{"formula": "aqueous HF2⁻ + SiF3-N(SiH3)2 (nitride cluster model), fourth transition state of Si-N bond cleavage", "case": "2 further explicit waters, etchant at 1 mol/L, associative path; at this point: Si-N breaks", "xc": "B3LYP-D4/C-PCM", "Si-N distance (bond to the leaving group) [Å]": 3.221, "magnitude of the imaginary frequency [cm-1]": 54}
{"formula": "the third intermediate in the aqueous cleavage of the Si-N bond of Si(NH2)3-NH2 (a cluster model of silicon nitride) by acid hydrolysis with H3O⁺", "case": "6 further explicit waters, etchant at 1 mol/L, associative path; at this point: adduct", "xc": "B3LYP-D4/C-PCM", "Si-N distance (bond to the leaving group) [Å]": 1.953, "Si-O distance (new bond) [Å]": 1.668, "angle between the new bond and the bond to the leaving group [degrees]": 88}